Simulation summary

Task: estimate the r²SCAN result for Sc₆UO₁₂ (R-3).
Answer: shear modulus 71.5 GPa, modulus of elasticity 188 GPa, Poisson's ratio 0.31, ρ_calc 5.14 g/cm^3, incompressibility K 169 GPa and universal anisotropy factor AU 0.71

Task: estimate the r2SCAN+U+rVV10 result for CsNiVBr₆ (C2).
Answer: effective mass of conduction electrons along a direction inclined 3° to the reciprocal lattice vector a* 4.8 mₑ and electron effective mass along the b axis 6.6 mₑ

Q: What does r²SCAN give for Sc₃Au₄ (I4/mmm)?
A: The average volume per atom is 19.2 A^3/atom.

Task: estimate the r²SCAN result for Ca2CoNi2As3 (Immm).
Answer: DOS(EF) 0.49 per eV per atom